formula & symmetry & method & states at the Fermi level [per eV per atom] \\
\hline
La$_5$Sb$_2$Te$_2$ & #64 & r2SCAN+rVV10 & 0.69 \\
TiPd$_3$Al$_2$ & #123 & DFT-r2SCAN & 0.57 \\
LaFeC & #12 & DFT-r2SCAN & 0.57 \\
SrZn$_3$In$_9$ & #12 & DFT-r2SCAN & 0.38 \\
V$_3$B$_4$ & #71 & DFT-r2SCAN & 0.38 \\
Sc3CF3 & R-3 & r2SCAN+rVV10 & 0.48 \\
Sc$_4$OsGa$_3$ & #123 & DFT-r2SCAN & 0.33 \\
MoNiP2 & Pnma & DFT-r2SCAN & 0.37 \\
Sr$_2$PtBi$_2$ & #12 & r2SCAN+rVV10 & 0.37 \\
Zr10Sn7 & P-31m & DFT-r2SCAN & 0.55 \\
Ca4PtAg3 & P4/mmm & DFT-r2SCAN & 0.60 \\
CaRh & #63 & DFT-r2SCAN & 0.47 \\
MnNi$_2$Rh$_3$ & #65 & DFT-r2SCAN & 1.07 \\
TbPuPBr$_2$ & #156 & r2SCAN+rVV10 & 0.33 \\
Ru$_2$CrSb & #225 & DFT-r2SCAN & 0.77 \\
La3Cu2In7 & Cmmm & DFT-r2SCAN & 0.54 \\
Ca$_2$Pt$_2$ZnAl & #72 & DFT-r2SCAN & 0.42 \\
Y$_6$In$_2$CO & #225 & DFT-r2SCAN & 0.41 \\
Hf6Al7 & R-3m & DFT-r2SCAN & 0.39 \\
Ca$_2$Zn$_3$InGa$_4$ & #115 & DFT-r2SCAN & 0.28 \\
Zr$_5$CuSb$_3$ & #193 & DFT-r2SCAN & 0.48 \\
Y5MgAg6 & Immm & DFT-r2SCAN & 0.65 \\
Ta$_2$Fe$_3$Ge & #194 & DFT-r2SCAN & 0.88 \\
rock-salt HgSe & Fm-3m & DFT-r2SCAN & 0.59 \\